First-principles data

A Si dangling bond (backed by three Si, a centre of the Pb family) near the interface of SiO2 on Si(001) (model 3) (0.9 Å into the Si from interface 1, total charge 0, reaction: Si-H + HCl → Si-Cl + H2) was studied in r²SCAN (remark: one path at one site in one model; not checked against measurements), where its forward activation energy equals 0.87 eV, its reverse energy barrier equals 1.68 eV and its energy change of the reaction (products minus reactants) equals -0.81 eV.